DFT results

DFT (PBEsol) gives atomic site-swapping disorder in Al₆Re [Cmcm, no. 63] (long-range order parameter 0.00, where 1 is ordered and 0 random) (remark: the perfect host distorts too; the lattice partly rebuilt itself on relaxing; a cell changed shape, which a film might not allow; not fully relaxed) a closest Re···Re contact of 2.44 Å, a minimum interatomic distance r_min for Re-Al pairs of 2.45 Å and a closest Al···Al contact of 2.46 Å.